First-principles data

Within PBEsol on r2SCAN+rVV10 geometries, a free-standing (-111) slab of monoclinic (P21/c) HfO2 with 6 cation layers (2 H2O adsorbed per face, 2 La for Hf and 1 O vacancy per 44 Å² cell, dopants in the second cation layer) (remark: the same calculation in r2SCAN+rVV10 missed its lab check) is found to have a segregation energy, E(La at site) − E(La at slab centre) of -0.210 eV per La.